{"compound": "BaSrAg4", "space_group": "P6/mmm, No. 191", "system": "spin-orbit: if heavy", "method": "r2SCAN", "phonon-limited resistivity at 300 K along the most conductive direction (r2SCAN, with any spin-orbit correction) [μΩ cm]": 12.75, "resistivity along the most resistive direction divided by that along the least resistive (r²SCAN, any spin-orbit correction included)": 2.32, "ρ_ph(77 K) from Ziman's formula (r2SCAN, with any SOC correction) [μΩ cm]": 3.62, "relative increase in electron-phonon resistivity with temperature at 300 K in r²SCAN (spin-orbit correction included, if any) [% per K]": 0.339, "τ_Drude (300 K, r2SCAN, SOC-corrected where applicable) [fs]": 16.3, "plasma energy ħω_p calculated with r2SCAN, including any SOC shift [eV]": 4.36}
{"compound": "Sc6VB8N3", "space_group": "P-3m1", "system": "spin-orbit: if heavy", "method": "r2SCAN", "phonon-limited resistivity at 300 K along the most conductive direction (r2SCAN, with any spin-orbit correction) [μΩ cm]": 14.03, "resistivity along the most resistive direction divided by that along the least resistive (r²SCAN, any spin-orbit correction included)": 11.04, "ρ_ph(77 K) from Ziman's formula (r2SCAN, with any SOC correction) [μΩ cm]": 0.56, "phonon-limited (1/ρ)(dρ/dT) at T = 300 K [% per K]": 0.551, "τ_Drude (300 K, r2SCAN, SOC-corrected where applicable) [fs]": 30.4, "plasma energy ħω_p calculated with r2SCAN, including any SOC shift [eV]": 2.83}
{"compound": "Mg4RhPd", "space_group": "P4/mmm, No. 123", "method": "r2SCAN", "phonon-limited resistivity at 300 K along the most conductive direction (r2SCAN, with any spin-orbit correction) [μΩ cm]": 5.93}
{"compound": "ZnGa5Ge2N8", "space_group": "P-42m", "system": "spin-orbit: if heavy", "method": "r2SCAN", "phonon-limited resistivity at 300 K along the most conductive direction (r2SCAN, with any spin-orbit correction) [μΩ cm]": 36.82, "resistivity along the most resistive direction divided by that along the least resistive (r²SCAN, any spin-orbit correction included)": 2.14, "ρ_ph(77 K) from Ziman's formula (r2SCAN, with any SOC correction) [μΩ cm]": 4.20, "phonon-limited (1/ρ)(dρ/dT) at T = 300 K [% per K]": 0.444, "τ_Drude (300 K, r2SCAN, SOC-corrected where applicable) [fs]": 12.3, "plasma energy ħω_p calculated with r2SCAN, including any SOC shift [eV]": 2.99}
{"compound": "Sc7B8O3", "space_group": "P-3m1", "system": "spin-orbit: if heavy", "method": "r2SCAN", "phonon-limited resistivity at 300 K along the most conductive direction (r2SCAN, with any spin-orbit correction) [μΩ cm]": 20.76, "resistivity along the most resistive direction divided by that along the least resistive (r²SCAN, any spin-orbit correction included)": 1.54, "ρ_ph(77 K) from Ziman's formula (r2SCAN, with any SOC correction) [μΩ cm]": 0.65, "phonon-limited (1/ρ)(dρ/dT) at T = 300 K [% per K]": 0.518, "τ_Drude (300 K, r2SCAN, SOC-corrected where applicable) [fs]": 18.7, "plasma energy ħω_p calculated with r2SCAN, including any SOC shift [eV]": 3.34}
{"compound": "niobium gallium carbide MAX phase", "system": "spin-orbit: if heavy", "method": "r2SCAN", "phonon-limited resistivity at 300 K along the most conductive direction (r2SCAN, with any spin-orbit correction) [μΩ cm]": 18.81, "resistivity along the most resistive direction divided by that along the least resistive (r²SCAN, any spin-orbit correction included)": 2.75, "ρ_ph(77 K) from Ziman's formula (r2SCAN, with any SOC correction) [μΩ cm]": 2.94, "relative increase in electron-phonon resistivity with temperature at 300 K in r²SCAN (spin-orbit correction included, if any) [% per K]": 0.400, "τ_Drude (300 K, r2SCAN, SOC-corrected where applicable) [fs]": 9.8, "plasma energy ħω_p calculated with r2SCAN, including any SOC shift [eV]": 4.58}
{"compound": "Mg2CuIn", "space_group": "P4/mmm", "system": "spin-orbit: if heavy", "method": "r2SCAN", "phonon-limited resistivity at 300 K along the most conductive direction (r2SCAN, with any spin-orbit correction) [μΩ cm]": 6.25, "resistivity along the most resistive direction divided by that along the least resistive (r²SCAN, any spin-orbit correction included)": 1.53, "ρ_ph(77 K) from Ziman's formula (r2SCAN, with any SOC correction) [μΩ cm]": 1.37, "relative increase in electron-phonon resistivity with temperature at 300 K in r²SCAN (spin-orbit correction included, if any) [% per K]": 0.351, "τ_Drude (300 K, r2SCAN, SOC-corrected where applicable) [fs]": 11.4, "plasma energy ħω_p calculated with r2SCAN, including any SOC shift [eV]": 7.80}
{"compound": "TiMoC2", "space_group": "P63/mmc, No. 194", "system": "spin-orbit: if heavy", "method": "r2SCAN", "phonon-limited resistivity at 300 K along the most conductive direction (r2SCAN, with any spin-orbit correction) [μΩ cm]": 29.34, "resistivity along the most resistive direction divided by that along the least resistive (r²SCAN, any spin-orbit correction included)": 1.50, "resistivity due to phonon scattering at 77 K, calculated with Ziman's formula [μΩ cm]": 1.92, "relative increase in electron-phonon resistivity with temperature at 300 K in r²SCAN (spin-orbit correction included, if any) [% per K]": 0.515, "τ_Drude (300 K, r2SCAN, SOC-corrected where applicable) [fs]": 58.8, "plasma energy ħω_p calculated with r2SCAN, including any SOC shift [eV]": 1.59}
{"compound": "NiZnAs", "space_group": "F-43m, No. 216", "system": "spin-orbit: if heavy", "method": "r2SCAN", "phonon-limited resistivity at 300 K along the most conductive direction (r2SCAN, with any spin-orbit correction) [μΩ cm]": 19.00, "resistivity along the most resistive direction divided by that along the least resistive (r²SCAN, any spin-orbit correction included)": 1.00, "ρ_ph(77 K) from Ziman's formula (r2SCAN, with any SOC correction) [μΩ cm]": 3.54, "relative increase in electron-phonon resistivity with temperature at 300 K in r²SCAN (spin-orbit correction included, if any) [% per K]": 0.353, "τ_Drude (300 K, r2SCAN, SOC-corrected where applicable) [fs]": 6.5, "plasma energy ħω_p calculated with r2SCAN, including any SOC shift [eV]": 6.30}
{"compound": "SrCo2Al9", "space_group": "P6/mmm", "system": "spin-orbit: if heavy", "method": "r2SCAN", "phonon-limited resistivity at 300 K along the most conductive direction (r2SCAN, with any spin-orbit correction) [μΩ cm]": 8.05, "resistivity along the most resistive direction divided by that along the least resistive (r²SCAN, any spin-orbit correction included)": 2.02, "ρ_ph(77 K) from Ziman's formula (r2SCAN, with any SOC correction) [μΩ cm]": 1.31, "relative increase in electron-phonon resistivity with temperature at 300 K in r²SCAN (spin-orbit correction included, if any) [% per K]": 0.398, "τ_Drude (300 K, r2SCAN, SOC-corrected where applicable) [fs]": 36.3, "plasma energy ħω_p calculated with r2SCAN, including any SOC shift [eV]": 3.33}
{"compound": "cubic zirconium carbide", "system": "spin-orbit: if heavy", "method": "r2SCAN", "phonon-limited resistivity at 300 K along the most conductive direction (r2SCAN, with any spin-orbit correction) [μΩ cm]": 18.22, "resistivity along the most resistive direction divided by that along the least resistive (r²SCAN, any spin-orbit correction included)": 1.00, "ρ_ph(77 K) from Ziman's formula (r2SCAN, with any SOC correction) [μΩ cm]": 0.92, "relative increase in electron-phonon resistivity with temperature at 300 K in r²SCAN (spin-orbit correction included, if any) [% per K]": 0.504, "τ_Drude (300 K, r2SCAN, SOC-corrected where applicable) [fs]": 25.9, "plasma energy ħω_p calculated with r2SCAN, including any SOC shift [eV]": 3.22}
{"compound": "CoPd2Be15", "space_group": "P3m1, No. 156", "system": "spin-orbit: if heavy", "method": "r2SCAN", "phonon-limited resistivity at 300 K along the most conductive direction (r2SCAN, with any spin-orbit correction) [μΩ cm]": 12.05, "resistivity along the most resistive direction divided by that along the least resistive (r²SCAN, any spin-orbit correction included)": 1.29, "ρ_ph(77 K) from Ziman's formula (r2SCAN, with any SOC correction) [μΩ cm]": 0.55, "phonon-limited (1/ρ)(dρ/dT) at T = 300 K [% per K]": 0.515, "τ_Drude (300 K, r2SCAN, SOC-corrected where applicable) [fs]": 29.5, "plasma energy ħω_p calculated with r2SCAN, including any SOC shift [eV]": 3.57}